[DFT (PBEsol)] Ta [Im-3m], Y on Ta's site at the 1/2⟨111⟩ edge dislocation, Burgers vector 1/2⟨111⟩, line along ⟨112⟩, glide plane (110), one defect per 8.0 Å of line: Y nearest-neighbour distance at the dislocation core = 2.94 Å, q_Löwdin(Y) at the dislocation core = -0.18 e, distance from the dislocation core center to the most stable site = 1.8 Å, excess Voronoi volume of its most stable site in the clean dislocation core = 11.4 %